{"compound": "free-standing 4-cation-layer film of hexagonal P-3m1 La2O3 with (0001) faces", "system": "Miller indices referred to a 3.9 × 3.9 × 6.1 Å cell, 2×2 surface cell, 1 NH3 adsorbed per 53 Å² cell on each surface", "method": "r2SCAN+rVV10", "remark": "not checked against measurements", "effective coordination number in cation layer 1 from the surface, averaged over both faces": 5.1, "effective coordination number in cation layer 2 from the surface, averaged over both faces": 6.0}
{"compound": "free-standing fluorite (Fm-3m) CeO2(111) slab with 5 cation layers", "system": "after in-plane lattice relaxation, areas referred to the as-cut slab, bare surfaces", "method": "r2SCAN+rVV10", "remark": "not checked against measurements", "effective coordination number in cation layer 1 from the surface, averaged over both faces": 7.0, "effective coordination number in cation layer 2 from the surface, averaged over both faces": 8.0, "effective coordination number in cation layer 3 from the surface, averaged over both faces": 8.0}
{"compound": "slab model of the antipolar orthorhombic Pbca Hf0.5Zr0.5O2 (100) surface (free-standing, 6 cation layers)", "system": "hkl for a 10.0 × 5.2 × 5.1 Å cell, Hf/Zr planes alternating, +2 O (peroxide) per face per 27 Å²", "method": "r2SCAN+rVV10", "remark": "not checked against measurements", "effective coordination number in cation layer 1 from the surface, averaged over both faces": 6.5, "effective coordination number in cation layer 2 from the surface, averaged over both faces": 6.7, "effective coordination number in cation layer 3 from the surface, averaged over both faces": 6.8}
{"compound": "unsupported (101) nanosheet comprising 8 cationic layers of t-HfO2 (P42/nmc)", "system": "indices for (a, b, c) = (3.6, 3.6, 5.2) Å, 4 H2O(ads) per 45 Å² on each side", "method": "r2SCAN+rVV10", "remark": "not checked against measurements; it may have no barrier to the lower form; only metastable", "effective coordination number in cation layer 1 from the surface, averaged over both faces": 6.1, "effective coordination number in cation layer 2 from the surface, averaged over both faces": 6.6, "effective coordination number in cation layer 3 from the surface, averaged over both faces": 6.7, "effective coordination number in cation layer 4 from the surface, averaged over both faces": 6.7}